Calculated properties

## clean Si(111)-2×2 with adatoms, reaction BCl3(g) → BCl2* + Cl* (dissociative adsorption; BCl2 goes to the Si rest atom and Cl to the Si adatom) at an adatom and the nearest rest atom (bare Si and bare Si), 1.54 nm² cell
r²SCAN+rVV10 results
zero-point energy correction to the activation barrier from the adsorbed state: -0.01 eV
change in zero-point energy from the separated reactants to the transition state: 0.00 eV
zero-point correction to the adsorption energy of the unreacted molecule: 0.01 eV
zero-point correction to the reaction energy (from the separated reactants to the product): 0.04 eV